First-principles data

According to a mean-field microkinetic model on rev-vdW-DF2 (worse than guessing on published processes), thermal atomic layer deposition of molybdenum on Mo(110) from sequential pulses of bis(toluene)molybdenum and NH3 (doses: 10 Pa for 2 s then 100 Pa for 10 s, with 5 s purges) (remark: this model missed its lab check; the model has no sink for the precursor's carbon, so any that stays limits growth; no growth of Mo, with solid C favoured; that may be false, as this functional puts deposition too far uphill) has a net Mo deposition per ALD cycle at 300 °C of 0.00 atoms/nm² and a net Mo deposition per ALD cycle at 400 °C of 0.00 atoms/nm².